CsLiTcBr6 in P312 | r²SCAN+rVV10 | electrons per atom (filled shells, Cs 5p) 6.0 | band centre from the valence band top (filled shells, Cs 5p) -6.98 eV | electrons per atom (filled shells, Tc 4d) 5.3 | band centre from the valence band top (filled shells, Tc 4d) -2.61 eV | electrons per atom (filled shells, Br 4p) 5.4 | band centre from the valence band top (filled shells, Br 4p) -1.58 eV
Y2NiRh2 intermetallic in Immm, No. 71 | r2SCAN | electrons per atom (filled shells, Y 4d) 2.0 | band centre from the Fermi level (filled shells, Y 4d) -2.45 eV | electrons per atom (filled shells, Ni 3d) 8.8 | band centre from the Fermi level (filled shells, Ni 3d) -1.52 eV | electrons per atom (filled shells, Rh 4d) 8.4 | band centre from the Fermi level (filled shells, Rh 4d) -2.52 eV
Lu6WO12 in R-3 | r2SCAN | electrons per atom (filled shells, O 2p) 4.9 | band centre from the valence band top (filled shells, O 2p) -2.38 eV
PdZn8 in I4/mmm | r2SCAN | electrons per atom (filled shells, Pd 4d) 9.6 | band centre from the Fermi level (filled shells, Pd 4d) -3.77 eV | electrons per atom (filled shells, Zn 3d) 10 | band centre from the Fermi level (filled shells, Zn 3d) -8.10 eV